{"compound": "amorphous HfO₂ with 6.7 OH/nm²", "system": "reaction O-H* + HfCl4 → O-HfCl3* + HCl at a full inhibitor layer of bis(dimethylamino)dimethylsilane (bound by SiMe2(NMe2)2 + H* → SiC4H12N* + C2H7N; 1.7 per nm²), 1.19 nm² cell, gas at 10 Pa", "method": "transition-state theory on rev-vdW-DF2//r2SCAN+rVV10", "remark": "not checked against measurements; one patch of a glass that a learned potential made; other bonds change too; with estimated vibrations", "log10(r_net / s⁻¹) per site at 150 °C, competing reactions neglected": -4.0, "log10(r_net / s⁻¹) per site at 250 °C, competing reactions neglected": -0.7, "log10(r_net / s⁻¹) per site at 350 °C, competing reactions neglected": 1.3}
{"compound": "pristine Cu(111)", "system": "reaction Hf(NMe2)4 → C8H23HfN4* + H* (by C-H scission; Hf(NMe2)4 = tetrakis(dimethylamido)hafnium) at a full inhibitor layer of butanethiol (bound by BuSH → C4H9S* + ½ H2; 6.1 per nm²), 1.48 nm² cell, gas at 10 Pa", "method": "transition-state theory on rev-vdW-DF2//r2SCAN+rVV10", "remark": "not checked against measurements; a surface atom is drawn up, over an unknown barrier; from a constrained structure, not a true saddle; the final products' energy is unknown; with estimated vibrations", "log10(r_net / s⁻¹) per site at 150 °C, competing reactions neglected": -47.8, "log10(r_net / s⁻¹) per site at 250 °C, competing reactions neglected": -39.7, "log10(r_net / s⁻¹) per site at 350 °C, competing reactions neglected": -34.2}